First-principles data

compound & functional & remark & result \\
\hline
amorphous 68TiO$_{2}$-32ZrO$_{2}$ (mol%) & r²SCAN+rVV10 & a learned potential made the glass & mass density ρ$_{m}$ 4.42 g/cm3 \\
amorphous Bi58Hf24Ta18 oxide & r²SCAN+rVV10 & a learned potential made the glass & dens. 8.689 g/cm3; modulus of elasticity 66.631 GPa; mean number of nearest neighbours around a cation 5.716; average bond length d$_{avg}$ 2.200 Å; energy of formation -2.327 eV atom⁻¹ \\
amorphous Sb$_{36}$Ge$_{28}$Se$_{36}$ & r²SCAN+rVV10 & a learned potential made the glass & mass density ρ$_{m}$ 5.30 g/cm3 \\
amorphous Si$_{0.68}$Ca$_{0.32}$O$_{1.264}$N$_{0.277}$ & r²SCAN+rVV10 & a learned potential made the glass & mass density ρ$_{m}$ 2.74 g/cm3 \\
amorphous 69.5Al$_{2}$O$_{3}$-30.5HfO$_{2}$ (mol%) & r²SCAN+rVV10 & a learned potential made the glass & dens. 4.641 g/cm3; modulus of elasticity 166.442 GPa; mean number of nearest neighbours around a cation 4.957; average bond length d$_{avg}$ 1.882 Å; energy of formation -3.326 eV atom⁻¹ \\
amorphous 49.2In$_{2}$O$_{3}$-20.3Ga$_{2}$O$_{3}$-30.5MgO (mol%) & r²SCAN+rVV10 & a learned potential made the glass & mass density ρ$_{m}$ 6.04 g/cm3 \\
amorphous 33.3Nb$_{2}$O$_{5}$-66.7TiO$_{2}$ (mol%) & r²SCAN+rVV10 & a learned potential made the glass & dens. 4.281 g/cm3; modulus of elasticity 96.154 GPa; mean number of nearest neighbours around a cation 5.604; average bond length d$_{avg}$ 1.950 Å; energy of formation -3.045 eV atom⁻¹ \\
amorphous Hf41Al31Sr28 oxide & r²SCAN+rVV10 & a learned potential made the glass & dens. 6.161 g/cm3; modulus of elasticity 105.573 GPa; mean number of nearest neighbours around a cation 5.774; average bond length d$_{avg}$ 2.187 Å; energy of formation -3.476 eV atom⁻¹ \\
amorphous Ge43Si24Se33 & r²SCAN+rVV10 & a learned potential made the glass & dens. 4.317 g/cm3; modulus of elasticity 55.666 GPa; CN_avg 3.340; average bond length d$_{avg}$ 2.423 Å; energy of formation -0.046 eV atom⁻¹ \\
amorphous Ge$_{50}$Te$_{30}$Se$_{20}$ & r²SCAN+rVV10 & a learned potential made the glass & mass density ρ$_{m}$ 5.28 g/cm3 \\
amorphous As$_{39}$Ge$_{24}$Se$_{37}$ & r²SCAN+rVV10 & a learned potential made the glass & dens. 4.607 g/cm3; modulus of elasticity 24.685 GPa; CN_avg 2.874; average bond length d$_{avg}$ 2.444 Å; energy of formation -0.042 eV atom⁻¹ \\
amorphous Fe60B32Y8 & DFT (r2SCAN) & a learned potential made the glass & mass density ρ$_{m}$ 6.58 g/cm3 \\
amorphous 26.6In$_{2}$O$_{3}$-50.6ZnO-22.8MgO (mol%) & r²SCAN+rVV10 & a learned potential made the glass & dens. 5.748 g/cm3; modulus of elasticity 104.888 GPa; mean number of nearest neighbours around a cation 4.752; average bond length d$_{avg}$ 2.069 Å; energy of formation -1.849 eV atom⁻¹ \\
amorphous Fe76B13Zr11 & DFT (r2SCAN) & a learned potential made the glass & mass density ρ$_{m}$ 7.30 g/cm3 \\
amorphous Ge46Te54 & r²SCAN+rVV10 & a learned potential made the glass & dens. 5.594 g/cm3; modulus of elasticity 28.892 GPa; CN_avg 2.956; average bond length d$_{avg}$ 2.740 Å; energy of formation 0.060 eV atom⁻¹ \\
amorphous As$_{35}$Sb$_{31}$Se$_{21}$Te$_{13}$ & r²SCAN+rVV10 & a learned potential made the glass & mass density ρ$_{m}$ 5.35 g/cm3 \\